Q: What does r²SCAN+SOC give for PtMg$_3$ (P6$_3$cm, #185) (r2SCAN-optimized geometry)?
A: The product ρλ of resistivity and mean free path (constant mean free path, along a) is 15.2 ×10⁻¹⁶ Ω m², the product ρλ of resistivity and mean free path (constant mean free path, along c) is 17.8 ×10⁻¹⁶ Ω m² and the product ρλ of resistivity and mean free path (constant mean free path, from the conductivity's mean over directions) is 16.0 ×10⁻¹⁶ Ω m².

Q: What does DD-PBE0 on HSE06 geometries give for Mn on Ga's site next to Sc on Ga's site in wurtzite GaN (P63mc) (charge -1, spin 5/2, about Cs symmetry, nucleus: Ga with 4 N at 1.90 to 1.96 Å, 3.19 Å from the atom with the most spin, mean of 2 alike) (remark: the isotropic part lacks core polarization)?
A: The isotropic ⁶⁹Ga hyperfine coupling a is 9.58 MHz and the axial ⁶⁹Ga hyperfine coupling b (A∥ = a + 2b) is 0.57 MHz.

Q: What does rev-vdW-DF2 give for the reaction Mo((CH3)3CN)2(N(CH3)2)2(g) + 3 SiH2I2(g) → MoSi2(s) + 2 (CH3)3CNH2(g) + 2 CH3NCH2(g) + SiI2(g) + 4 HI(g) (remark: this method missed its lab check, putting depositions too far uphill)?
A: The electronic reaction energy is 3.00 eV, the reaction free energy with each gas at 1 bar (200 °C) is -0.45 eV, the reaction free energy with each gas at 1 bar (300 °C) is -1.12 eV and the reaction free energy with each gas at 1 bar (400 °C) is -1.80 eV.

Task: estimate the rev-vdW-DF2 result for the band of the antisymmetric N-C stretch of CH3 bonded to N (mixed with the rock of CH3 bonded to N; 2 modes per cell) at the reacting site after the step O-SiMe3* + SiH(NMe2)3 → O-SiH(NMe2)2* + SiMe3(NMe2) (earlier: SiMe3(NMe2) binds at O-H and loses NMe2 as HNMe2) on OH-terminated α-cristobalite SiO$_2$(101) with 4.9 single Si-OH groups per nm² (1.6 nm² per periodic cell) (remark: such values missed their lab check in r2SCAN+rVV10; the product may have lower forms).
Answer: harmonic wavenumber (intensity-weighted mean) 1166 cm-1